First-principles data

## Sr2AsCl (R-3m), (11-20) surface, 4.5 Å film
HISS results
computed smallest direct gap: 1.950 eV

## RuCoSrGe2 (100) surface (I-4m2), 6.2 Å thick film
r2SCAN+rVV10 results
surface energy: 1.77 J/m²

## SiC2N4 (Pn-3m)
r2SCAN results
elastic constant C11: 110.1 GPa
elastic constant C12: 112.9 GPa
elastic constant C44: -3.57 GPa

## GaY2Si2 (P4/mbm), neutral Y antisite on the Ga site, 30-site supercell
PBEsol results
density of states within about 0.4 eV of the Fermi level: 0.417 states/eV per atom